Simulation summary

## tetragonal Al3Ag2Ni (No. 123), (001)-plane biaxial strain: +1.5%
DFT-PBE results
density of states N(E) averaged over approximately EF ± 0.2 eV: 0.260 states/eV per atom
strain energy: 0.926 meV/atom
mean in-plane normal stress in the tension-positive convention: 1.024 GPa